TiWNi6 (space group P-6m2)
functional: r²SCAN
mean atoms-in-molecules (AIM) charge on Ti: 1.49 e
mean atoms-in-molecules (AIM) charge on W: 0.79 e
mean atoms-in-molecules (AIM) charge on Ni: -0.38 e

DyMnGa (space group P-62m)
functional: r²SCAN
mean atoms-in-molecules (AIM) charge on Dy: 1.43 e
mean atoms-in-molecules (AIM) charge on Mn: 0.04 e
mean atoms-in-molecules (AIM) charge on Ga: -1.47 e